First-principles data

Calculations on wurtzite CdS (space group P63mc) (+0.75% shear strain between [0001] and [1-100]) with DSH yield a calculated smallest direct gap of 2.582 eV. As measured, unstrained CdS (greenockite, P63mc) has a band gap of 2.4 eV.